Computed values

formula, space group, case, functional, remark, result
ZrHfO₄, "Pc, No. 7", "manganese-for-hafnium substitution (Mn_{Hf}), polar orthorhombic phase, Hf and Zr in alternate (001) planes, charge -1, spin 2, about C1 symmetry, nucleus: Mn with 6 O at 1.93 to 2.44 Å, part of the defect and with the most spin", DD-PBE0 on HSE06 geometries, -, integrated spin magnetization in the atom's Voronoi volume 3.837 electrons
polar orthorhombic HfO₂, "Pca2₁, No. 29", "nitrogen-for-oxygen substitution neighboring a titanium-for-hafnium substitution (N_{O}–Ti_{Hf}), charge 0, spin 1/2, on the O site with 3 Hf at a mean 2.10 Å, about C1 symmetry, nucleus: Hf with 6 O at 2.02 to 2.26 Å and 1 N at 2.26 Å, 2.26 Å from the atom with the most spin", r2SCAN on HSE06 geometries, this charge is never the stable one; the electron may be partly the host's own, integrated spin magnetization in the atom's Voronoi volume -0.007 electrons
4H-SiC, -, "interstitial ruthenium (Ruᵢ), 4H polytype, charge +1, spin 1/2, about Cs symmetry, nucleus: Ru with 6 Si at 2.14 to 2.63 Å and 6 C at 2.19 to 2.35 Å, part of the defect and with the most spin", DD-PBE0 on HSE06 geometries, -, integrated spin magnetization in the atom's Voronoi volume 0.504 electrons
zinc-blende SiGe, F-43m, "interstitial Mn, an ordered alloy, charge +2, spin 5/2, about Td symmetry, nucleus: Ge with 4 Si at 2.40 Å, 4.91 Å from the atom with the most spin, mean of 4 alike", r2SCAN on HSE06 geometries, -, integrated spin magnetization in the atom's Voronoi volume 0.022 electrons
hafnon (HfSiO₄), -, "manganese-for-hafnium substitution (Mn_{Hf}), charge +2, spin 5/2, about Cs symmetry, nucleus: Si with 4 O at 1.60 to 1.64 Å, 3.51 Å from the atom with the most spin", DD-PBE0 on HSE06 geometries, -, integrated spin magnetization in the atom's Voronoi volume -0.018 electrons
zinc-blende GaAs, F-43m, "interstitial Ti, charge +1, spin 3/2, about Td symmetry, nucleus: Ga with 4 As at 2.45 to 2.46 Å, 4.71 Å from the atom with the most spin, mean of 12 alike", PBEsol on HSE06 geometries, -, integrated spin magnetization in the atom's Voronoi volume 0.010 electrons
θ-Al₂O₃, "C2/m, No. 12", "magnesium-for-aluminum substitution neighboring a magnesium-for-aluminum substitution (Mg_{Al}–Mg_{Al}), charge 0, spin 1, on the Al site with 6 O at a mean 1.93 Å and the Al site with 6 O at a mean 1.93 Å, about Ci symmetry, nucleus: Mg with 6 O at 1.96 to 2.13 Å, part of the defect, 2.13 Å from the atom with the most spin, mean of 2 alike", DD-PBE0 on HSE06 geometries, -, integrated spin magnetization in the atom's Voronoi volume -0.004 electrons
zircon-type ZrSiO₄, -, "lanthanum-for-zirconium substitution neighboring interstitial hydrogen (La_{Zr}–Hᵢ), charge -1, spin 1/2, about C1 symmetry, nucleus: La with 8 O at 2.31 to 2.57 Å, part of the defect, 3.74 Å from the atom with the most spin", PBEsol on HSE06 geometries, this charge is never the stable one, integrated spin magnetization in the atom's Voronoi volume 0.005 electrons
α-quartz SiO₂, -, "phosphorus-for-silicon substitution neighboring a zirconium-for-silicon substitution (P_{Si}–Zr_{Si}), charge 0, spin 1/2, about C1 symmetry, nucleus: Si with 4 O at 1.61 to 1.63 Å, 3.02 Å from the atom with the most spin", r2SCAN on HSE06 geometries, this charge is never the stable one, integrated spin magnetization in the atom's Voronoi volume 0.012 electrons
cubic GaP, -, "tungsten-for-gallium substitution (W_{Ga}), charge +1, spin 1, about Td symmetry, nucleus: P with 4 Ga at 2.35 to 2.37 Å, 4.54 Å from the atom with the most spin, mean of 12 alike", r2SCAN on HSE06 geometries, -, integrated spin magnetization in the atom's Voronoi volume 0.005 electrons
wurtzite AlN, -, "scandium-for-aluminum substitution neighboring a nitrogen monovacancy (Sc_{Al}–V_{N}), charge -2, spin 1/2, about C1 symmetry, nucleus: Sc with 3 N at 2.13 to 2.18 Å, part of the defect and with the most spin", DD-PBE0 on HSE06 geometries, -, integrated spin magnetization in the atom's Voronoi volume 0.356 electrons
monoclinic ZrO₂, "P2₁/c, No. 14", "bismuth-for-zirconium substitution (Bi_{Zr}), charge 0, spin 1/2, about C1 symmetry, nucleus: Bi with 7 O at 2.13 to 2.43 Å, part of the defect and with the most spin", r2SCAN on HSE06 geometries, this charge is never the stable one, integrated spin magnetization in the atom's Voronoi volume 0.218 electrons
wurtzite GaN, P63mc, "Fe on Ga's site next to Sn on Ga's site, charge +1, spin 5/2, about Cs symmetry, nucleus: Ga with 4 N at 1.92 to 1.97 Å, 3.23 Å from the atom with the most spin, mean of 2 alike", HSE06 hybrid DFT, -, integrated spin magnetization in the atom's Voronoi volume 0.010 electrons; PAW-sphere s spin population of the atom 0.002 electrons; Np↑ − Np↓ in the atom's PAW sphere 0.005 electrons; Nd↑ − Nd↓ in the atom's PAW sphere 0.003 electrons
diamond-cubic Ge, "Fd3̄m, No. 227", "mercury on a lattice site (Hg_{Ge}), at the measured lattice, charge -1, spin 1/2, about Cs symmetry, nucleus: Hg with 4 Ge at 2.50 to 2.59 Å, part of the defect, 2.59 Å from the atom with the most spin", DD-PBE0 on HSE06 geometries, probably depends on the cell's size; sensitive to the k-mesh, integrated spin magnetization in the atom's Voronoi volume 0.083 electrons
Si-I, -, "tin on a lattice site neighboring interstitial cobalt (Sn_{Si}–Coᵢ), charge +1, spin 1, about C2v symmetry, nucleus: Si with 4 Si at 2.35 to 2.36 Å, 4.53 Å from the atom with the most spin, mean of 4 alike", r2SCAN on HSE06 geometries, -, integrated spin magnetization in the atom's Voronoi volume 0.010 electrons
zinc-blende InP, -, "silicon-for-indium substitution neighboring interstitial hydrogen (Si_{In}–Hᵢ), charge +1, spin 1/2, about C3v symmetry, nucleus: In with 4 P at 2.54 to 2.59 Å, 6.86 Å from the atom with the most spin, mean of 3 alike", r2SCAN on HSE06 geometries, this charge is never the stable one, integrated spin magnetization in the atom's Voronoi volume 0.017 electrons